First-principles data

Q: What does DFT-HSE06 give for a neutral copper vacancy in Ir7Cu (Fm-3m) (32-atom cell, Ir-rich) (remark: doubtful: it includes the strain energy of another functional's geometry)?
A: The formation energy is 2.19 eV.

In experiments on undoped Zn2SiO4 (willemite, R-3), the band gap is 5.4 eV.
Task: estimate the TM result for H substituting for O in Zn2SiO4 (I-42d) (1 in 16).
Answer: calculated widest gap near the Fermi level 2.179 eV and calculated gap between filled and empty levels 0.086 eV

Task: estimate the MGGAC result for a neutral nitrogen vacancy (site 2 of 6) in AlB2N3 (Pm) (48-atom cell).
Answer: net spin moment of the cell 0.995 μB and largest spin moment on one atom 0.182 μB

Task: estimate the rev-vdW-DF2 result for a (100)-oriented slab of MgHf2Ni2 (about 7 Å thick (on the ordered crystal's own axes), with Ti for the outermost Hf).
Answer: net magnetic moment 0.05 μB per atom